DFT results

formula & space group & case & theory & remark & ¹⁷⁷Hf A-tensor eigenvalue of smallest magnitude [MHz] & intermediate-magnitude principal value of the ¹⁷⁷Hf hyperfine tensor [MHz] & largest-magnitude principal value of the ¹⁷⁷Hf hyperfine tensor [MHz] \\
\hline
monoclinic HfO₂ & P2₁/c, No. 14 & Cu_Hf, charge 0, spin 1/2, about C1 symmetry, nucleus: Hf with 7 O at 2.04 to 2.24 Å, 2.09 Å from the atom with the most spin & hybrid DFT (HSE06) & hardly checked against measurements for such a metal; a lower, rearranged state exists; the isotropic part lacks core polarization & -19.1 & -19.9 & -21.9 \\